PBEsol gives Eu2SrP2O8 [R-3m] a volume of 12.5 Å^3/atom.